Calculated properties

Within DFT-r2SCAN, IrSbAs (space group P2$_1$/c, no. 14) is found to have a quadrupole coupling size (As) of 88.6 MHz and a highest NQR line (As) of 47.5 MHz.
CaYbCN$_2$Cl$_2$ (space group Cm, no. 8) was studied in DFT-r2SCAN, where its magnetic moment equals 0.00 μB per atom.
ruthenium monoboride (RuB) (space group P$\bar{6}$m2, no. 187) was studied in DFT-r2SCAN, where its mean Bader charge (Ru) equals 0.01 e and its mean Bader charge (B) equals -0.01 e.
TbMnSi (space group P4/nmm) was studied in DFT-r2SCAN (remark: metallic, and in good metals electrons carry most of the heat), where its bulk over shear modulus equals 1.34, its longitudinal sound speed equals 4.98 km/s, its transverse sound speed equals 3.05 km/s, its mean sound speed equals 3.36 km/s, its Debye temperature equals 373 K and its minimum lattice thermal conductivity equals 0.85 W/(m K).
Cs2MgH4 (space group Pnma) was studied in DFT-HSE06, where its calculated least direct gap equals 4.87 eV and its calculated band gap with spin-orbit coupling equals 4.86 eV.
Within r2SCAN+rVV10, Rb2BiCuBr6 (space group Fm-3m) is found to have an energy above hull of 39 meV/atom, a cohesive energy of 2.93 eV/atom, a density of 4.76 g/cm³ and a formation energy with spin-orbit coupling of -1.171 eV/atom.
RhCo$_3$Ti$_4$ (space group R$\bar{3}$m, no. 166) was studied in DFT-r2SCAN, where its magnetisation equals 0.37 T and its spin polarisation at Fermi level equals 67 %.
Within r2SCAN+rVV10, IrLa$_3$S$_2$ (space group I4/mmm, no. 139) is found to have a permittivity at 633 nm (ε1) of 4.5 and a permittivity at 633 nm (ε2) of 6.6.
Within DFT-r2SCAN, ScMgRh4 (space group F-43m) is found to have a reflectance (450 nm) of 66 %, a reflectance (550 nm) of 71 %, a reflectance (633 nm) of 72 % and a reflectance (650 nm) of 71 %.
Within DFT-HSE06, CoNiAs$_2$S$_2$ (space group P2$_1$, no. 4) is found to have a sizes of the largest moments within atomic spheres (Ni) of 0.94 μB, a sizes of the largest moments within atomic spheres (Co) of 0.53 μB and a sizes of the largest moments within atomic spheres (As) of 0.11 μB.
Within r2SCAN+rVV10, AuTlFr$_2$Cl$_6$ (space group Fm$\bar{3}$m, no. 225) is found to have a states at the Fermi level per eV per atom of its element (Tl 6s) of 0.091, a states at the Fermi level per eV per atom of its element (Tl 6p) of 0.040, a states at the Fermi level per eV per atom of its element (Au 5d) of 1.03 and a states at the Fermi level per eV per atom of its element (Cl 3p) of 0.24.
Zn$_2$LaSi$_2$ (space group I4/mmm, no. 139) was studied in DFT-r2SCAN, where its interband ε2 (0.5 eV) equals 35, its interband ε2 (0.75 eV) equals 34, its interband ε2 (1 eV) equals 19, its interband ε2 (1.25 eV) equals 21, its interband ε2 (1.5 eV) equals 28 and its interband ε2 (2 eV) equals 20.